Pt4Pd4ZnAg (space group C2/m)
functional: vdW-DF2
remark: doubtful: it includes the strain energy of another functional's geometry
mixing energy relative to Pt2Pd2Zn and Pt2Pd2Ag in the Immm structure: 2.283 meV per atom